Calculated properties

ωB97X-D3(BJ) run on gaseous SiH3(iPr-amd)⁻, doublet, anion of: (N,N'-diisopropylacetamidinato)silane (remark: the ion is at best metastable) finished: maximum integrated Hirshfeld spin density on one terminal H atom directly bound to the central Si = 0.01, Hirshfeld spin population on the N,N'-diisopropylacetamidinato ligand = 0.95
ωB97X-D3(BJ) run on gaseous SiH2(OMe), name: dihydrido(methoxo)silicon finished: maximum integrated Hirshfeld spin density on one terminal H atom directly bound to the central Si = 0.07, Hirshfeld spin on the OMe ligand = 0.12
ωB97X-D3(BJ) run on gaseous SiH3(OH)⁺, doublet, cation of: silanol finished: maximum integrated Hirshfeld spin density on one terminal H atom directly bound to the central Si = 0.29, Hirshfeld spin population on the hydroxo ligand = 0.10
ωB97X-D3(BJ) run on gaseous SiH3(NH2)⁺, doublet, cation of: aminosilane finished: maximum integrated Hirshfeld spin density on one terminal H atom directly bound to the central Si = 0.06, net spin population on the amido moiety in the Hirshfeld scheme = 0.86